DFT results

Within r²SCAN, the tetragonal In5 La1 Y4 (001) surface (space group P4/mmm, No. 123) (terminated by a half layer of La over In) is found to have an average surface stress (f_xx + f_yy)/2 (positive in tension) of 0.9 N/m.
the monoclinic cesium sulfamate (100) surface (space group P2_1/c, No. 14) (terminated by H over O) was studied in r²SCAN, where its average surface stress (f_xx + f_yy)/2 (positive in tension) equals 0.1 N/m.